compound  symmetry  theory  result
C<sub>4</sub>H<sub>7</sub>ONICl  P-1, #2  r²SCAN+rVV10  splitting of the top two valence bands 0.04 eV
Pt<sub>5</sub>CuZn<sub>4</sub>  P4/mmm, #123  r2SCAN  interband ε<sub>2</sub> at 0.5 eV 26; interband ε<sub>2</sub> at 0.75 eV 21; interband ε<sub>2</sub> at 1 eV 17; interband ε<sub>2</sub> at 1.25 eV 14; interband ε<sub>2</sub> at 1.5 eV 15; interband ε<sub>2</sub> at 2 eV 16
Zr<sub>4</sub>AgIn<sub>5</sub>  P4/mmm, #123  r2SCAN  ratio of absorption cross-section to particle volume for a small sphere suspended in water at wavelengths of 400 to 700 nm 12 μm²/μm³; ratio of absorption cross-section to particle volume for a small sphere suspended in water at wavelengths of 700 to 1350 nm 5.7 μm²/μm³
La<sub>3</sub>Pt<sub>2</sub>Cu<sub>4</sub>  C2/m, #12  r2SCAN  λ at the reflectance dip 600 nm; reflectance at the dip 40 %
C8H14CaCl2N6O4  P-1  r²SCAN+rVV10  energy above the convex hull 106 meV atom⁻¹; cohesive energy of the solid 4.64 eV atom⁻¹; D<sub>calc</sub> 1.64 g/cm^3
C<sub>3</sub>H<sub>5</sub>N<sub>2</sub>NaO<sub>4</sub>S  P2<sub>1</sub>/c, #14  r2SCAN  electronic band gap at the r2SCAN level without SOC 5.28 eV
LiPdH<sub>2</sub>F<sub>8</sub>  P-1, #2  r²SCAN+rVV10  effective density of states for holes at T = 300 K 8.3e+20 cm⁻³; VB1–VB2 splitting in the spin channel of the VBM 0.23 eV; splitting between the highest spin-up and highest spin-down valence states 0.21 eV
CsLa(CO3)2  C2/c  r2SCAN  elastic constant C<sub>46</sub> -1.1 GPa
Li3PdF6  R-3  r2SCAN  VB1–VB2 splitting in the spin channel of the VBM 0.00 eV; splitting between the highest spin-up and highest spin-down valence states 0.55 eV
La3Cu2  I4/mmm  r2SCAN  bulk elastic modulus 41 GPa
Rb<sub>4</sub>K<sub>2</sub>BiAs  P-6m2, #187  r²SCAN+rVV10 shifted to the HSE06 gap  RI at 589 nm (polarization ⊥ c) 2.50; refractive index n<sub>c</sub> at 589 nm 2.22
Sr<sub>4</sub>Pd<sub>3</sub>Ag  Pmm2, #25  r2SCAN  nearest-neighbour bond length d(Pd–Ag) 2.79 Å; nearest-neighbour spacing d(Pd–Pd) 2.83 Å; nearest-neighbour bond length d(Sr–Pd) 3.16 Å; nearest-neighbour bond length d(Sr–Ag) 3.25 Å
monoclinic double perovskite La<sub>2</sub>MgHfO<sub>6</sub>  -  r2SCAN  elastic constant C<sub>11</sub> 279 GPa; elastic constant C<sub>12</sub> 103 GPa; elastic constant C<sub>13</sub> 107 GPa; elastic constant C<sub>22</sub> 230 GPa; elastic constant C<sub>23</sub> 97.9 GPa; elastic constant C<sub>33</sub> 239 GPa
Y<sub>2</sub>Ni  Cmc2<sub>1</sub>, #36  r2SCAN  average volume of yttrium atoms by Bader partitioning 21.2 Å^3; average volume of nickel atoms by Bader partitioning 31.0 Å^3
Sr3Ca12Zn  P4/mmm  r2SCAN  average Bader charge of Sr 0.86 e; average Bader charge of Ca 0.02 e; average Bader charge of Zn -2.79 e
Ca2MgFe(CO3)4  P-1  r²SCAN+U  m(Fe) 3.50 μ_B
NbPdAs<sub>2</sub>  Pnma, #62  r2SCAN  ratio of absorption cross-section to particle volume for a small sphere suspended in water at wavelengths of 400 to 700 nm 12 μm²/μm³; ratio of absorption cross-section to particle volume for a small sphere suspended in water at wavelengths of 700 to 1350 nm 4.5 μm²/μm³
CaMgZnF<sub>6</sub>  P-31c, #163  r2SCAN  calculated smallest direct band-gap energy E<sub>g</sub>,dir 6.36 eV
C8H24Cl2N2O  C2/c  r²SCAN+rVV10  splitting of the top two valence bands 0.00 eV
ZrTi<sub>2</sub>AgC  P4/mmm, #123  r2SCAN  interband ε<sub>2</sub> at 3 eV 10; interband ε<sub>2</sub> at 5 eV 8.3
C<sub>6</sub>H<sub>8</sub>O<sub>3</sub>  P2<sub>1</sub>/c, #14  r²SCAN+rVV10  nearest-neighbour bond length d(H–O) 1.00 Å; nearest-neighbour bond length d(C–H) 1.09 Å; nearest-neighbour bond length d(C–O) 1.22 Å
tetragonal DyPt2Si2  P4/nmm  r2SCAN  E<sub>form</sub> -1.17 eV atom⁻¹
SrNi<sub>2</sub>Sn<sub>2</sub>O<sub>7</sub>  I4/mmm, #139  r²SCAN+U  highest spin moment in any atom-centred sphere 1.67 μ_B
Cs2Pb2TeSe2  C2/m  r²SCAN+rVV10  conduction-band density-of-states effective mass 0.58 mₑ; 300 K effective density of conduction-band states N<sub>C</sub> 1.1e+19 cm⁻³; splitting between the lowest and second-lowest conduction bands 1.29 eV; m<sub>h</sub>* 0.80 mₑ; m<sub>dh</sub>* 2.2 mₑ; effective density of states for holes at T = 300 K 8.2e+19 cm⁻³